DFT results

RuAl (space group Pm-3m), defect pair of an O interstitial and a Ru vacancy defect, in a hole beside the vacant site by LAK + defect scattering theory (remark: not checked against measurements) → residual resistivity per atomic percent in the dilute limit 10.8 μΩ cm per at.%
HfZrO4 (space group Pc), La on Hf's site next to interstitial H, polar orthorhombic phase, Hf and Zr in alternate (001) planes, charge +1, spin 1/2, about C1 symmetry, nucleus: O with 2 Hf at 2.04 to 2.14 Å and 1 Zr at 2.15 Å, 4.55 Å from the atom with the most spin by r2SCAN on HSE06 geometries (remark: a lower, rearranged state exists; in a test radical the isotropic part was over 25% off the all-electron value) → isotropic ¹⁷O hyperfine constant A_iso -4.88 MHz, ¹⁷O anisotropic hfi parameter (A∥ − a)/2 -5.03 MHz
interstitial Sn atom in amorphous hydrogenated silicon carbonitride, a-SiCN:H, containing 21 at.% H, defect charge 0, ensemble average over cells by r²SCAN (remark: the glass is a bond-switching model) → Bader charge of Sn at the transition state of migration 1.15 e, total magnetisation at the diffusion saddle point 0.0 μB, Sn nearest-neighbor distance at the top of the migration barrier 1.89 Å, saddle-point strain energy of the amorphous network during migration 2.91 eV
zinc-blende GaP (space group F-43m), Br migration by the interstitial mechanism, path: the lowest for long-range travel, charge +1 by r²SCAN (remark: not checked against measurements) → activation energy for migration under hydrostatic strain, volume change -1.5% 1.063 eV, activation energy for migration under hydrostatic strain, volume change +1.5% 0.994 eV, activation energy for migration in the most favorable orientation, (001) biaxial strain of -2% 0.891 eV, activation energy for migration in the most favorable orientation, (001) biaxial strain of +2% 0.897 eV, minimum hopping barrier among orientations at ε = -1% under uniaxial stress σ ∥ [110] 1.058 eV, minimum hopping barrier among orientations at ε = +1% under uniaxial stress σ ∥ [110] 1.066 eV
gas-phase dissociation Co(MeCp)(chd) → Co(chd) + MeCp, chd: 1,3-cyclohexadiene by ωB97M-V//ωB97X-D3(BJ) (remark: not checked against measurements; the double hybrid and the other functionals disagree; a ground state's spin is unsure) → BDE(0 K) 4.18 eV
all-amorphous HfO2-on-SiO2 stack, Si atom (bonded to 4 O at 1.59 to 1.70 Å; 2.7 Å from the defect's centre; 1.6 Å into the amorphous SiO2 from the interface) at an O vacancy with added 2 H (charge +4; 0.3 Å into the amorphous HfO2 from the interface) in a stack by HSE06 ΔSCF (remark: atoms' shifts narrowly missed their lab check; one small model of the interface; includes a wider rearrangement of the stack; an unsure alignment; the passivant doesn't stay bonded at the defect; the frozen core made Si's shifts 12% too large in test molecules) → Si 2p chemical shift from the average binding energy in the bulk-like region of the amorphous SiO2 in the absence of the defect 2.02 eV
α-cristobalite SiO2(101) with 4.9 single silanols per nm², reaction In-O-H* + Ti(OMe)4 → In-O-Ti(OMe)3* + MeOH (next cycle's ligand exchange; following O-H* + InMe3 → O-InMe2* + CH4 and then O-InMe2* + H2O → O-InMe(OH)* + CH4 and then O-InMe(OH)* + H2O → O-In(OH)2* + CH4; the grafted In is bonded to one O and one OH of the surface), 1.63 nm² cell by RPBE//r2SCAN+rVV10 (remark: r2SCAN+rVV10 missed its lab check on barriers; the starting surface has a lower form) → ΔE‡ relative to the adsorbed reactants 0.84 eV, transition-state energy relative to the separated reactants 0.48 eV, activation barrier for the reverse reaction, starting from the adsorbed products 0.45 eV, overall energy barrier including desorption (largest rise from any state to a subsequent one) 0.84 eV
amorphous In-Ga-Zn oxide (In:Ga:Zn = 2:3:1), In atom (bonded to 5 O; 3.56 Å from the defect) at interstitial H (charge -1; as H on metal; nearest metals In at 1.8 Å, In at 2.1 Å, Ga at 2.7 Å, Ga at 2.8 Å and In at 3.2 Å) by r²SCAN (remark: such values missed their lab check, which had only other elements; a learned potential made the glass; the structure isn't a minimum in HSE06; usually not the lowest form at this charge; includes a lasting rearrangement of the glass) → quadrupole coupling constant C_Q of ¹¹⁵In 207 MHz, asymmetry parameter η of the electric field gradient tensor 0.57